Simulation summary

* CdS in P63mc, wurtzite structure, in shear on (0001) along [2-1-10], other stresses relaxed: r²SCAN E_strain at shear strain γ = 1.4% 0.2 meV atom⁻¹, E_strain at shear strain γ = 3.5% 1.4 meV atom⁻¹, E_strain at shear strain γ = 7% 5.7 meV atom⁻¹, E_strain at shear strain γ = 10.5% 12.7 meV atom⁻¹, E_strain at shear strain γ = 14% 22.2 meV atom⁻¹, E_strain at shear strain γ = 17.5% 33.9 meV atom⁻¹